Calculated properties

Crystal; System; Theory; Remark; Thermodynamic threshold energy at 0 K [eV]
gas-phase dissociative ionization e⁻ + ScCl3(NMe3) → ScCl3⁺ + NMe3 + 2 e⁻; -; B2GP-PLYP-D3(BJ)//ωB97X-D3(BJ); not checked against measurements; 12.92
the gas-phase dissociative electron attachment e⁻ + Nb(SiMe3)F4 → NbF4⁻ + SiMe3; -; r²SCAN-D4//ωB97X-D3(BJ); not checked against measurements; 0.68
the gas-phase dissociative electron attachment e⁻ + BMe2(hfac) → BMe2⁻ + hfac; hfac: hexafluoroacetylacetonato; PBE0-D3(BJ)//ωB97X-D3(BJ); not checked against measurements; 5.63
gas-phase ion-pair formation e⁻ + YH(OiPr)2 → Y(OiPr)2⁺ + H⁻ + e⁻; -; B2GP-PLYP-D3(BJ)//ωB97X-D3(BJ); not checked against measurements; 7.62
gas-phase dissociative ionization e⁻ + HfCpBr2 → HfBr2⁺ + Cp + 2 e⁻; -; CCSD(T)//ωB97X-D3(BJ); not checked against measurements; 12.20
gas-phase dissociative electron attachment e⁻ + Zr(NHMe)(NMe2)3 → Zr(NHMe)(NMe2)2⁻ (rearranged) + NMe2; -; B2GP-PLYP-D3(BJ)//ωB97X-D3(BJ); not checked against measurements; 3.67
gas-phase dissociative ionization e⁻ + Ni(vtms)(CO)3 → Ni(CO)3⁺ + SiMe3(vinyl) + 2 e⁻; vtms: vinyltrimethylsilane; PBE0-D3(BJ)//ωB97X-D3(BJ); "not checked against measurements; the double hybrid and the other functionals disagree"; 8.65
gas-phase ion-pair formation e⁻ + SeMePh → SePh⁻ + CH3⁺ + e⁻; -; ωB97M-V//ωB97X-D3(BJ); not checked against measurements; 10.04
gas-phase dissociative ionization e⁻ + CrCp(OH) → Cr(OH) + Cp⁺ + 2 e⁻; -; ωB97M-V//ωB97X-D3(BJ); "not checked against measurements; unsure, as CCSD(T) disagrees"; 11.61
gas-phase dissociative ionization e⁻ + Co(CO)(NO)(NMe3) → Co(CO)(NO) + NMe3⁺ + 2 e⁻; -; r²SCAN-D4//ωB97X-D3(BJ); not checked against measurements; 8.93
gas-phase dissociative ionization e⁻ + Mn(OH)(acac) → Mn(acac)⁺ + OH + 2 e⁻; acac: acetylacetonato; B2GP-PLYP-D3(BJ)//ωB97X-D3(BJ); not checked against measurements; 10.56
gas-phase dissociative ionization e⁻ + SbH(tBu)2 → Sb(tBu)2 + H⁺ + 2 e⁻; -; ωB97M-V//ωB97X-D3(BJ); not checked against measurements; 16.28
gas-phase dissociative ionization e⁻ + GaMe3(SMe2) → GaMe3⁺ + Me2S + 2 e⁻; -; CCSD(T)//ωB97X-D3(BJ); not checked against measurements; 9.25
gas-phase ion-pair formation e⁻ + TiF2(NMe2) → TiF2⁻ + NMe2⁺ (rearranged) + e⁻; -; r²SCAN-D4//ωB97X-D3(BJ); not checked against measurements; 8.82
gas-phase dissociative ionization e⁻ + YH(OiPr)2 → Y(OiPr)2⁺ + H + 2 e⁻; -; B2GP-PLYP-D3(BJ)//ωB97X-D3(BJ); not checked against measurements; 8.13
gas-phase dissociative electron attachment e⁻ + ScCl3(NCMe) → ScCl3⁻ + MeCN; NCMe: acetonitrile; CCSD(T)//ωB97X-D3(BJ); not checked against measurements; -0.26
gas-phase dissociative electron attachment e⁻ + GeCl3(SMe) → GeCl3 + SMe⁻; -; CCSD(T)//ωB97X-D3(BJ); not checked against measurements; 1.33
the gas-phase dissociative ionization e⁻ + SeH(OSiMe3) → SeH + OSiMe3⁺ (rearranged) + 2 e⁻; -; r²SCAN-D4//ωB97X-D3(BJ); not checked against measurements; 8.65
gas-phase ion-pair formation e⁻ + InCl2(NMe3) → InCl(NMe3)⁺ + Cl⁻ + e⁻; -; CCSD(T)//ωB97X-D3(BJ); not checked against measurements; 6.66
electron-impact appearance of py⁺ from gaseous Ru(CO)4(py), with neutral Ru(CO)4 and 2 e⁻ as co-products; py: pyridine; ωB97M-V//ωB97X-D3(BJ); not checked against measurements; 10.15
gas-phase dissociative electron attachment e⁻ + LaH(NEtMe)2 → La(NEtMe)2⁻ + H; -; PBE0-D3(BJ)//ωB97X-D3(BJ); not checked against measurements; 2.30
gas-phase dissociative ionization e⁻ + VEt3(OH) → VEt3 + OH⁺ + 2 e⁻; -; ωB97M-V//ωB97X-D3(BJ); not checked against measurements; 17.23
gas-phase dissociative ionization e⁻ + AsH(NEtMe)2 → AsH(NEtMe) + NEtMe⁺ (rearranged) + 2 e⁻; -; B2GP-PLYP-D3(BJ)//ωB97X-D3(BJ); not checked against measurements; 7.45
gas-phase dissociative electron attachment e⁻ + WCl5(OtBu) → WCl4(OtBu) + Cl⁻; -; r²SCAN-D4//ωB97X-D3(BJ); not checked against measurements; -0.92
gas-phase dissociative ionization e⁻ + LaCl2(NHtBu) → LaCl2⁺ + NHtBu + 2 e⁻; -; ωB97M-V//ωB97X-D3(BJ); not checked against measurements; 9.95
gas-phase dissociative electron attachment e⁻ + Mg(iPr)2 → Mg(iPr)⁻ + iPr; -; B2GP-PLYP-D3(BJ)//ωB97X-D3(BJ); not checked against measurements; 1.18
gas-phase dissociative electron attachment e⁻ + CrO2(NEtMe)2 → CrO2(NEtMe) + NEtMe⁻; -; ωB97M-V//ωB97X-D3(BJ); "not checked against measurements; the double hybrid and the other functionals disagree"; 1.55
the gas-phase ion-pair formation e⁻ + AsMe2(NHtBu) → AsMe(NHtBu)⁺ + CH3⁻ + e⁻; -; B2GP-PLYP-D3(BJ)//ωB97X-D3(BJ); not checked against measurements; 8.82
the gas-phase dissociative ionization e⁻ + CoF(iPr-amd) → Co(iPr-amd)⁺ + F + 2 e⁻; iPr-amd: N,N'-diisopropylacetamidinato; ωB97M-V//ωB97X-D3(BJ); not checked against measurements; 11.48
the gas-phase ion-pair formation e⁻ + S(OiPr)2 → S(OiPr)⁻ + OiPr⁺ (rearranged) + e⁻; -; PBE0-D3(BJ)//ωB97X-D3(BJ); not checked against measurements; 6.75
the gas-phase ion-pair formation e⁻ + YCp2H → YCp2⁺ + H⁻ + e⁻; -; B2GP-PLYP-D3(BJ)//ωB97X-D3(BJ); not checked against measurements; 7.34
gas-phase dissociative ionization e⁻ + SnMe3(NiPr2) → SnMe3⁺ + NiPr2 + 2 e⁻; -; PBE0-D3(BJ)//ωB97X-D3(BJ); not checked against measurements; 8.81